DFT results

Ti3Nb2C4 (space group C2/m), (001) surface, 19.6 Å film | DFT-LDA | theoretical VBM–CBM gap: 0.00 eV
tetragonal BeCdSi2P4 (space group I-4) | PBEsol+D3 | mean atomic volume: 18.3 Å³ per atom
monoclinic Ge4Si(100) surface (space group C2/m), H-terminated 11.5 Å slab | vdW-DF | ionization potential (IP): 4.72 eV
cubic MgPt3(111) surface (space group Pm-3m), film 4.5 angstroms in thickness | DFT (PBEsol) | surface formation energy: 1.79 J m⁻²
monoclinic Ga4TeS3 (space group Cm) | HSE06+D3 | average layer-to-layer distance: 8.341 Å
trigonal Zn8S3Se3Te2 (space group P3m1), tellurium-site arsenic (site 1 of 2), site fraction 1/6 | DFT (PBEsol) (remark: doubtful) | total spin moment ms of the cell: 0.158 μ_B | maximum local spin moment: 0.031 μ_B
rocksalt GaP (space group Fm-3m), neutral lithium interstitial defect, Ga-rich environment, 32 atoms per supercell | DFT (PBEsol) | formation enthalpy: -0.29 eV
trigonal MgCd2Se3(11-20) surface (space group P-3m1), film 7.9 angstroms in thickness | PET-OMAD-S (machine-learned potential) | surface formation energy: 0.57 J m⁻²
Ta5WCN5 (space group Pm), neutral N vacancy (site 1 of 5), 24-atom cell | HISS | electronic DOS in a window of about ±0.4 eV centered on the Fermi energy: 0.166 states/eV per atom
monoclinic CaY2HfAs4 (space group P2/m), neutral yttrium vacancy (site 1 of 2), supercell size: 32 atoms, reference: pure elements | r2SCAN+SOC (remark: doubtful: it includes the strain energy of another functional's geometry) | formation enthalpy: 5.84 eV
triclinic NiTeO2 (space group P1), neutral nickel vacancy (site 4 of 4), supercell size: 32 atoms, reference: pure elements | r2SCAN meta-GGA (remark: doubtful: it includes the strain energy of another functional's geometry) | formation enthalpy: 0.98 eV
tetragonal La2Pd4NiSb3 (space group P-4m2), neutral palladium vacancy (site 2 of 3), supercell size: 30 atoms, reference: pure elements | r2SCAN meta-GGA | formation enthalpy: 1.06 eV